DFT results

Crystal	Symmetry	System	Functional	ΔH_f [eV atom⁻¹]
K2NiPbO4	P2/m	spins ferromagnetic	DFT-PBEsol	-1.10
In3PAsSb	Pm	-	DFT-r2SCAN	-0.30
Cd3Al2O6	R3m	-	MACE-MPA-0 (machine-learned potential)	-1.87
AgCd2InSe4	Cm	-	DFT-r2SCAN	-0.62